With r²SCAN, we obtain for Cr1 Cs2 Mo1 S4 (space group C2) a density ρ of 3.60 g/cm³ and an E_coh of 3.87 eV atom⁻¹.
Calculations on Au2 Eu1 P2 (space group I4/mmm) with r²SCAN yield a largest local moment of 6.81 μB, a net magnetization of 0.00 T, a Fermi-level spin polarization magnitude of 0.0 % and a lowest energy among non-FM spin configurations, referenced to FM of -5 meV per magnetic atom.
Calculations on Br6 Cs2 Li1 Sc1 (space group Fm-3m) with PET-OMAD, Reuss's bound at 300 K (on a structure that the potential relaxed and DFT didn't) yield a Reuss bulk modulus at room temperature from a machine-learning interatomic potential of 16 GPa.
With r²SCAN, we obtain for In2Te3 (indium(III) telluride) (space group Imm2) a bulk modulus of 20 GPa.
With r²SCAN, we obtain for Cl1 Cu1 O4 Re1 (space group Pmmn) a largest local moment of 0.58 μB and a net magnetization of 0.00 T.
With rev-vdW-DF2, we obtain for Ba4 Li1 N3 (space group R3m) a calculated electronic band gap of 0.00 eV.
Calculations on Fe4 Ni1 P1 (space group P3m1) with r²SCAN yield a mean atomic volume of 11.2 Å3/atom.
Calculations on Co2 Ni2 Pd1 Zn5 (space group P4/mmm) with r²SCAN yield a total magnetic moment per atom of 0.33 μB/atom.